H abstraction from adsorbed Ru(acac)2(CO)2, giving Ru(CH3C(O)CHC(CH2)O)(acac)(CO)2* and H*, on ruthenium(0001) bearing a CH3 precoverage of 5.0 nm⁻², 1.59 nm² cell, acac: acetylacetonate by harmonic transition-state theory on optB88-vdW//rev-vdW-DF2 (remark: the same calculation in rev-vdW-DF2 missed its lab check on clean surfaces' barriers; any barrier to entering the layer is left out; may be too fast, as any rise to the separated fragments isn't counted) → log10 of the reactive uptake coefficient at 300 °C, excluding site blocking by the layer 0.0
surface reaction CH3OH_ads → CH2OH_ads + H_ads on Mo(321) with 1.2 × 10¹⁴ cm⁻² of preadsorbed C6H6, slab area 1.67 × 10⁻¹⁴ cm² per cell by harmonic transition-state theory on RPBE//rev-vdW-DF2 (remark: any barrier to entering the layer is left out) → log10 of the reactive uptake coefficient at 300 °C, excluding site blocking by the layer -7.3